Computed values

## CsAlSi (space group P-6m2, hexagonal), constrained to the RbAlSi lattice
r²SCAN results
mean nearest-neighbor separation: 2.905 angstrom
average Cs-site bond length (18 nearest neighbors): 3.956 angstrom

## Nb2Pd3 (space group Immm), +3% uniaxial strain along [010]
r2SCAN+SOC results
mean atomic volume: 16.0 Å^3/atom

## CrCo2 (space group Immm, orthorhombic)
GGA-PBEsol results
spin polarization ratio near the Fermi energy: -20.52 %
polycrystalline shear modulus in the Voigt-Reuss-Hill approximation: 143.8 GPa
Young's modulus (Voigt–Reuss–Hill average): 366.7 GPa
highest Γ-point phonon frequency of the simulation cell: 269.8 1/cm
maximum local spin moment: 0.606 μ_B
Hill-averaged Poisson ratio: 0.275

## YIn2AlN4 (space group Pmm2, orthorhombic)
PET-OMAD-S (machine-learned potential) results
B0: 134 GPa

## Ga2Al2As3Sb (space group Fmm2)
GGA-PBEsol results
transverse sound velocity vt of the polycrystalline aggregate: 2.852 km s⁻¹
θD^el: 326.3 K

## ordered La2Se1.5S1.5 (space group Pmc2_1, orthorhombic)
HISS results
B0: 67 GPa

## zinc tantalate (space group C2/m, monoclinic)
MACE-MPA-0 (machine-learned potential) results
B0: 107 GPa

## Lu2PtAl3 (space group R-3m, rhombohedral), constrained to the La2PtAl3 lattice
GGA-PBEsol results
ρ(300 K): 38.6 uOhm cm